Formula & System & Theory & Remark & Result \\
\hline
oxygen vacancy near the GeO2/Ge(001) interface & 5.1 Å into the amorphous GeO2 from interface 2, total charge 0, reaction: Ge-Ge + HF → Ge-F + H-Ge & r2SCAN & one path at one site in one model; may include a change elsewhere in the stack; not checked against measurements & EIS − E(site⁰) − E(HF, gas) -0.52 eV; TS energy referenced to the separated reactants, neutral site and gas-phase HF 0.70 eV; final-state energy relative to the isolated neutral site and gas-phase HF -1.35 eV \\
V_O defect in the vicinity of the interface between HfO2/SiO2 and Si0.75Ge0.25(001) coherently strained to Si & 1.2 Å into the amorphous SiO2 from interface 1, the upper (001) face of Si0.75Ge0.25 against SiO2, total charge 0, reaction: Si-Si + HF → Si-F + H-Si & HISS & one path at one site in one model; may include a change elsewhere in the stack; not checked against measurements & EIS − E(site⁰) − E(HF, gas) -0.17 eV; TS energy referenced to the separated reactants, neutral site and gas-phase HF 0.78 eV; final-state energy relative to the isolated neutral site and gas-phase HF -3.04 eV \\
near-interface oxygen vacancy in a-HfO2/a-SiO2, structural model 2 & 1.2 Å into the amorphous SiO2 from interface 1, total charge 0, reaction: Si-Si + HF → Si-F + H-Si & r2SCAN+rVV10 & one path at one site in one model; an end point may not be fully relaxed; may include a change elsewhere in the stack; the reactants have a lower arrangement; not checked against measurements & EIS − E(site⁰) − E(HF, gas) -0.55 eV \\
non-defective Si-N bond near the Si3N4-on-Al0.25Ga0.75N interface (polar faces) & 1.1 Å into the amorphous Si3N4 from interface 2, the N face, (000-1), of Al0.25Ga0.75N against Si3N4, total charge 0, reaction: Si-N + HF → Si-F + H-N & r2SCAN & one path at one site in one model; the bonds that change differ from those named; may include a change elsewhere in the stack; not checked against measurements & EIS − E(site⁰) − E(HF, gas) -0.50 eV; TS energy referenced to the separated reactants, neutral site and gas-phase HF 2.63 eV; final-state energy relative to the isolated neutral site and gas-phase HF -0.85 eV \\
non-defective Ga-O bond near the SiO2-on-GaN interface (polar faces) & 0.0 Å into the GaN from interface 1, the Ga face, (0001), of GaN against SiO2, total charge 0, reaction: among the atoms of Ga-O + HF, a step that breaks Ga-O, Ga-F and O-H and forms Ga-F, Ga-O and O-H & RPBE & one path at one site in one model; may include a change elsewhere in the stack; not checked against measurements & EIS − E(site⁰) − E(HF, gas) -0.37 eV; final-state energy relative to the isolated neutral site and gas-phase HF -1.13 eV \\
O vacancy near the interface of SiO2 on Si0.5Ge0.5(001) at the in-plane lattice constant of Si & 5.7 Å into the amorphous SiO2 from interface 1, total charge 0, reaction: Si-Si + HF → Si-F + H-Si & r2SCAN & one path at one site in one model; the reactants have a lower arrangement; not checked against measurements & EIS − E(site⁰) − E(HF, gas) -0.06 eV \\